We ran r²SCAN+rVV10 on Hf₃CsTe₂ [P4/mmm] and found that its magnetization M is 0.00 μ_B/atom.